DFT results

| compound | system | functional | remark | ¹¹⁵In NMR quadrupolar coupling parameter C_Q [MHz] | EFG asymmetry parameter η |
|---|---|---|---|---|---|
| amorphous InGaZnO4 of low density (4.75 g/cm³) | In atom (neighbours O at 2.02, 2.03, 2.09 and 2.11 Å; nearest metal Zn at 2.97 Å; 2.18 Å from the defect) at an O vacancy (charge +2; the missing O was bonded to 2 In and 1 Zn; nearest metals In at 2.2 Å, Zn at 2.3 Å, In at 2.4 Å, Ga at 3.2 Å and In at 3.5 Å) | LAK on r2SCAN geometries | such values missed their lab check, which had only other elements; a learned potential made the glass; includes a lasting rearrangement of the glass | 320 | 0.53 |